First-principles data

Task: estimate the DFT-PBEsol result for S randomly substituted for N in cubic TiN (Fm3̄m, cubic) (24% of N sites, equivalent to 12.0 per 100 total lattice sites).
Answer: density of states at the Fermi level 0.48 states/(eV atom)

Task: estimate the r2SCAN+rVV10 result for Sc-doped polar orthorhombic Hf₀.₅Zr₀.₅O₂ (Pca2₁) with Sc on 12.5% of cation sites and charge-compensating vacancies on 3.12% of O sites ((111)-oriented film at -2% biaxial strain, single Hf₁₄Zr₁₄Sc₄O₆₂ special quasirandom structure, lowest unconstrained polarization-switching path found for 32 formula units) (remark: not checked against measurements; the polar phase is strongly distorted).
Answer: polarization switching barrier 14.8 meV per formula unit

Task: estimate the optB88-vdW//rev-vdW-DF2 result for the reaction Ta(N(CH3)2)5(g) + 2 SiH3N(CH3)2(g) → TaSi2(s) + 7 CH3NCH2(g) + 13/2 H2(g) (remark: this method missed its lab check, putting depositions too far uphill).
Answer: ZPE-uncorrected reaction energy (electronic energies only) 8.77 eV, reaction Gibbs energy at 200 °C with all gaseous species at partial pressures of 1 bar 0.39 eV, reaction Gibbs energy at 300 °C with all gaseous species at partial pressures of 1 bar -1.07 eV and reaction Gibbs energy at 400 °C with all gaseous species at partial pressures of 1 bar -2.55 eV

Q: What does LC-ωPBE-D3(BJ)/SMD//B3LYP-D4 give for the reaction of HF with TiF₃–OTi(OH)₃ (model compound for TiO₂) that cleaves the Ti–O linkage in aqueous solution (3 added explicit waters, c(etchant) = 1 mol/L, via initial addition of the new group to the metal) (remark: this method missed its lab check; the metal has fewer neighbors than in many solids, so may react far more easily than its film; the metal may hold too few waters; ωB97M-V's barriers on metals are below measured ones; forms with a further bridge, which can be much lower, were left out)?
A: The ΔG‡ at 25 °C (maximum rise in G from the reactants or any prior minimum) is 50.3 kJ mol⁻¹ and the common logarithm of the transition-state theory (TST) rate per bond per second in 1 molar etchant at 25 °C is 4.0.

Task: estimate the DFT (LDA) result for perovskite BaTiO3 with 2 Bi for Ba and 2 Sc for Ti in 8 formula units (one quasi-random cell, stress-free) (remark: not checked against measurements).
Answer: energy of formation from the perovskites, 0.75 BaTiO₃ + 0.25 BiScO₃ 69.5 meV per formula unit

Task: estimate the DFT-r2SCAN result for a Ga atom (bonded to 5 O at 1.91 to 1.98 Å) in amorphous In-Ga oxide (In:Ga = 1:5) (defect-free, quenched sample 5) (remark: such values missed their lab check; a learned potential made the glass).
Answer: C_Q(⁷¹Ga) 16.4 MHz and η_Q 0.46

Task: estimate the RPBE//rev-vdW-DF2 result for H abstraction from adsorbed AlH2Cp, giving adsorbed AlHCp and adsorbed H, on Al/Co-terminated CoAl(110) (remark: an adsorbate's ring lies on the surface, and has nearly left its metal).
Answer: forward barrier E_a,fwd, referenced to the adsorbed reactant 0.04 eV

Q: What does DFT-r2SCAN give for an O atom (bonded to 2 Ga and 1 Zn at 1.84 to 1.96 Å) in a-GaZnO (Ga:Zn = 5:1) (quenched sample no. 5, free of defects) (remark: such values missed their lab check; a learned potential made the glass)?
A: The ¹⁷O NMR quadrupolar coupling parameter C_Q is 5.00 MHz and the η_Q is 0.13.

Q: What does LC-ωPBE-D3(BJ)/SMD//B3LYP-D4 with no outer waters give for the aqueous reduction [WO₂Cl(OH)(H₂O)₂] + H⁺ + e⁻ → [WOCl(OH)₂(H₂O)₂] (remark: the same calculation in ωB97M-V/SMD missed its lab check; the method's mean absolute error on like measurements is 0.44 V)?
A: The standard-state reduction potential referenced to SHE is -0.12 V.

Task: estimate the r2SCAN-D4//ωB97X-D3(BJ) result for the homogeneous gas-phase protolytic reaction between TiBr₂I₂ and HI producing TiBrI₃ and HBr (remark: the same calculation in ωB97M-V missed its lab check on activation energies).
Answer: enthalpy of activation at 298 K (singlet pathway, from separated reactants) 50.4 kJ mol⁻¹

Task: estimate the DFT-HSE06 result for the oxygen vacancy near the interface between a HfO₂/SiO₂ stack and Si₀.₇₅Ge₀.₂₅(001) strained to the silicon lattice (depth 2.5 Å into a-SiO₂ above interface 1, the upper Si₀.₇₅Ge₀.₂₅(001) face, bonded to 2 Si) (remark: one site in one model).
Answer: net spin magnetic moment in charge state +2 0.00 μB and smallest Si-Si interatomic distance across the vacant site (charge state +2) 4.85 Å

Task: estimate the HSE06 on r2SCAN geometries result for a Zn atom (bonded to 4 O at 1.87 to 2.10 Å) in a-GaZnO (Ga:Zn = 2:1) (quenched sample no. 7, free of defects) (remark: such values missed their lab check; a learned potential made the glass).
Answer: ⁶⁷Zn quadrupole coupling constant (C_Q) -24.9 MHz

Q: What does transition-state theory with Eckart tunneling on ωB97M-V//ωB97X-D3(BJ) give for the gas-phase protolysis Ta((CH3)3CN)(N(CH3)2)3 + CH3OH → Ta((CH3)3CN)(N(CH3)2)2(CH3O) + HN(CH3)2 (remark: this method missed its lab check on rates; overstated, as the saddle lies below the reactants)?
A: The decadic logarithm of the reaction rate constant in cm³ per molecule per second at 100 °C in the high-pressure limit is -12.2, the decadic logarithm of the reaction rate constant in cm³ per molecule per second at 200 °C in the high-pressure limit is -12.8, the decadic logarithm of the reaction rate constant in cm³ per molecule per second at 300 °C in the high-pressure limit is -13.1 and the decadic logarithm of the reaction rate constant in cm³ per molecule per second at 400 °C in the high-pressure limit is -13.3.

Q: What does DFT-PBEsol give for In randomly substituted for Si in orthorhombic TiSi₂ (Fddd, orthorhombic) (4% of Si sites, equivalent to 2.9 per 100 total lattice sites)?
A: The typical nearest-neighbour In–In separation is 4.89 Å, the typical interatomic distance from indium to the closest titanium atom is 2.66 Å, the typical interatomic distance from indium to the closest silicon atom is 2.66 Å, the typical nearest-neighbour Ti–Ti separation is 3.13 Å, the typical interatomic distance from titanium to the closest silicon atom is 2.54 Å and the typical nearest-neighbour Si–Si separation is 2.52 Å.

Q: What does DFT-r2SCAN give for interstitial Ge (Geᵢ) diffusion in fluorite CaF₂ (path: the lowest for long-range travel, charge 0) (remark: not checked against measurements)?
A: The migration energy E_m at ΔV/V_0 = -1.5% (hydrostatic) is 0.867 eV, the migration energy E_m at ΔV/V_0 = +1.5% (hydrostatic) is 0.887 eV, the E_m at -2% biaxial (001) in-plane strain, most favourable orientation is 0.735 eV, the E_m at +2% biaxial (001) in-plane strain, most favourable orientation is 0.721 eV, the minimum hopping barrier among orientations at ε = -1% under uniaxial stress σ ∥ [110] is 0.816 eV and the minimum hopping barrier among orientations at ε = +1% under uniaxial stress σ ∥ [110] is 0.788 eV.

Task: estimate the PBEsol ΔSCF on r2SCAN geometries result for F on O's site next to interstitial H in wurtzite BeO (P63mc) (charge -2, atom: Be with 1 H at 1.40 Å, 3 O at 1.71 to 1.93 Å, 1 F at 1.75 Å and 2 Be at 2.07 to 2.20 Å, 1.4 Å from the defect) (remark: such values missed their lab check, which had only other elements).
Answer: Be 1s core-level shift relative to the perfect crystal -2.01 eV